First-principles data

With PBE, we obtain for antiperovskite K3BrO a conduction-band effective mass of 0.36 m_0.

With LDA, we obtain for GaYN2 (P-4m2, No. 115) (-3% biaxial strain in the (001) plane, other dimensions held) a conduction-band effective mass of 0.25 m_0.